Simulation summary

Q: What does PET-OMat-S (machine-learned potential) give for monoclinic Co$_{2}$Ge$_{4}$TiZr$_{2}$ (space group Cm)?
A: The heat of formation is -0.59 eV per atom.

Task: estimate the DFT-HSE06 result for trigonal InIr$_{2}$O$_{6}$ (space group P$\bar{3}$1m) (remark: doubtful: it includes the strain energy of another functional's geometry).
Answer: heat of formation -0.84 eV per atom

Task: estimate the MACE-MPA-0 (machine-learned potential) result for tetragonal Ni$_{2}$SnTi$_{2}$ (space group P4$_{2}$/mnm).
Answer: heat of formation -0.48 eV per atom

Task: estimate the MACE-MPA-0 (machine-learned potential) result for orthorhombic S$_{2}$Sc$_{2}$Se (space group Immm).
Answer: heat of formation -1.84 eV per atom

Task: estimate the RPA@r2SCAN result for Sr2MgH6 (space group P-3m1).
Answer: heat of formation -0.53 eV per atom

Task: estimate the SCAN+rVV10 result for rhombohedral ordered Sr$_{0.75}$Ca$_{0.25}$HfSb$_{2}$ (space group R$\bar{3}$m) (remark: doubtful: it includes the strain energy of another functional's geometry).
Answer: heat of formation -0.79 eV per atom

Q: What does DFT-PBEsol give for MoWPt2Pd2 (space group Pmm2)?
A: The heat of formation is -0.28 eV per atom.

Q: What does SevenNet-l3i5+D3(BJ) (machine-learned potential) give for Cu2CdSiS4 (space group Pmn21)?
A: The heat of formation is -0.59 eV per atom.

Q: What does DFT-PBEsol give for monoclinic C$_{4}$Hf$_{2}$MoN$_{4}$Ta$_{2}$Zr$_{3}$ (space group C2/m)?
A: The heat of formation is -1.20 eV per atom.

Q: What does MS0 give for tetragonal Fe$_{4}$RuZr$_{5}$ (space group P4/mmm) (remark: doubtful: it includes the strain energy of another functional's geometry)?
A: The heat of formation is -0.38 eV per atom.

Task: estimate the DFT-PBEsol result for tetragonal Cl$_{4}$SrZn (space group I4$_{1}$/a).
Answer: heat of formation -1.86 eV per atom

Task: estimate the DFT-PBEsol result for monoclinic Mo$_{2}$P$_{3}$ (space group C2/m).
Answer: heat of formation -0.60 eV per atom